the aqueous cleavage of the Si-O bond of SiH(SiH3)2-OH (a cluster model of silicon) by F⁻ (3 additional explicit water molecules, 1 M etchant, associative mechanism) was studied in DLPNO-CCSD(T)/CBS//B3LYP-D4 plus ωB97M-V/SMD solvation (remark: this method missed its lab check; in ωB97M-V/SMD it lies below a neighboring minimum, so is no barrier from that side), where its Gibbs free energy of TS2 (Si–O bond cleavage with 2 H transfers) relative to the separated reactants at 25 °C equals 90.6 kJ/mol.